Calculated properties

1. (010) K2PtTe2 surface (Immm), Te termination above K2Pt, from the bulk band edges: HSE06 CBM depth below vacuum 3.7 eV
2. (101) Sr3Cu2Fe2O5S2 surface (I4/mmm), S termination above Cu, from the bulk band edges: HSE06 CBM depth below vacuum 1.8 eV
3. orthorhombic calcium metagermanate perovskite, interstitial oxygen: HSE06 (+/0) donor level above the valence band 0.69 eV, (+/0) donor level below the conduction band 3.20 eV, (0/2−) transition level above the valence band 3.82 eV, (0/2−) transition level below the conduction band 0.06 eV
4. bixbyite In2O3 (Ia-3), C on O's site next to W on In's site: HSE06 (remark: the host may rearrange around C_O–W_In(+8); C_O–W_In(+8) may not be converged; C_O(+5) may not be converged; a level of C_O–W_In may be missing) pairing energy (energy cost of separating the pair) for C_{O} (q = +5) + W_{In} (q = +3) ⇌ (C_{O}–W_{In}) (q = +8) -4.81 eV
5. BiCuO2 (P2_1/m), bismuth vacancy: r2SCAN+rVV10 with HSE06 band edges (remark: further charges may be stable) (2−/3−) triple acceptor level above the valence band 0.54 eV, (2−/3−) triple acceptor level below the conduction band 1.29 eV
6. ScZrIn (P63/mmc), (11-20) surface, ending in ScZrIn over ScZrIn: r2SCAN local moment on the zirconium atoms nearest the surface 0.64 μB
7. Lu3Ga5O12 (lutetium gallium garnet) (Ia-3d), silicon at the gallium position, position 24d, fractional coordinates 0.38, 0, 0.25, growth limit with the lowest E_form for this defect: r2SCAN with HSE06 band edges formation energy E_f of the defect with charge +1 for a Fermi level at the top of the valence band -3.80 eV, formation energy E_f of the defect with charge 0 for a Fermi level at the top of the valence band 1.38 eV
8. TbHo3S6 (P2_1/m), fluorine at the sulfur position, 2e site (0.81, 0.25, 0.25): HSE06 (remark: 4f levels left out) (+/0) donor level above the valence band 1.86 eV, (+/0) donor level below the conduction band 0.04 eV